Ir(CO) adsorbed on Si-terminated IrSi(011) (axes b < a < c) precovered with 15.3 Si per nm², 1.57 nm² cell by rev-vdW-DF2 (remark: the surface itself rearranges; the layer rearranges into a lower form than its reference; an adsorbed state may be short-lived; the layer is metastable) → shortest Ir-Si distance (adsorbate Ir, surface Si) 2.35 angstrom, Ir-C bond length of the adsorbed species 1.91 angstrom, C-O bond length of the adsorbed species 1.16 angstrom